DFT results

compound & symmetry & theory & energy of the lowest competing structure found in a search relative to this crystal (both relaxed with a machine-learning potential, not DFT) [meV atom⁻¹] \\
\hline
CaBi$_2$ & Cmcm, no. 63 & a learned potential & 9 \\
BaScGe$_2$ & Cmcm, no. 63 & a learned potential & -54 \\
NiSi$_5$P$_4$ & I$\bar{4}$, no. 82 & a learned potential & 97 \\